Simulation summary

compound  symmetry  system  functional  surface formation energy [J/m^2]
Sn4P3S(1 1 1) slab  Pm-3m, #221  -  r²SCAN  0.39
CdAg3Mg2La3(1 4 0) slab  Amm2, #38  -  r²SCAN  0.91
PrPd6Si4  P-6m2  (10-10) surface  r²SCAN  1.32
WNiB2  Pnma  (112) surface, no spin  r²SCAN  2.76